DFT (r2SCAN) run on MgIr2Al in Fm-3m finished: bulk modulus B = 209 GPa
DFT (PBEsol) run on Al4LiNi2 in P4/mmm, tetragonal finished: ρ(300 K) for 8 nm × 8 nm wire = 15.4 micro-ohm cm